compound	space group	method	result
Ga2Zr5Se2	Cmce	DFT (r2SCAN)	atomic volume 19.7 Å3/atom
EuSiN2	I-42d	r2SCAN shifted to the HSE06 gap	ordinary refractive index at 589 nm 2.62; refractive index along the c axis at 589 nm 2.49